Formula	System	Functional	Remark	ε(+2/+1) − E_VBM, a-InGaZn4O7 [eV]
an O vacancy near the interface of amorphous HfO2 on amorphous InGaZn4O7	0.6 Å into the amorphous InGaZn4O7 from interface 1	TASK	one site in one model; one charge is only metastable; the glass itself may hold the carrier; the defect moves or rebonds away from this site; a lower state of another sort isn't counted; a lower structure may be missing; the same calculation in HSE06 missed its lab check	2.61